Calculated properties

formula  space group  theory  bulk modulus B_0 [GPa]
CsAu2In3  R-3m  r²SCAN  31